First-principles data

Ga2ScAlO6 [R3]; hybrid DFT (HSE06); GaAlO3–GaScO3 mixing energy (R3c endmembers as reference) 16.08 meV per atom